Formula & System & Method & Remark & Core-level Co 2p3/2 binding energy (from the Fermi level, calibrated to one measured line) [eV] \\
\hline
bare Co(0001) surface & surface Co atom (bonded to H and 9 Co, and to Si of the adsorbate; 0.1 Å above the adsorbate-free surface's top heavy atom) beside reacted SiH(NMe2)3 (split into C6H18N3Si (on Co) and H (on Co)), surface coverage 1.19 nm⁻² & PBEsol ΔSCF on r2SCAN+rVV10 geometries & its lab check passed, but had no case like this; its calibration, in a metal, may not carry over; other products may be lower; about the mean of a spin-split line & 778.29 \\
CoSi2(111) (bare, Si-Co-Si termination) & surface Co atom (bonded to H and 7 Si, and to B of the adsorbate; 0.4 Å below the adsorbate-free surface's top heavy atom) beside reacted B2H6 (split into B2H5 (on Co and Si) and H (on Co)), surface coverage 0.91 nm⁻² & PBEsol ΔSCF on r2SCAN+rVV10 geometries & its lab check passed, but had no case like this; its calibration, in a metal, may not carry over; other products may be lower & 778.63 \\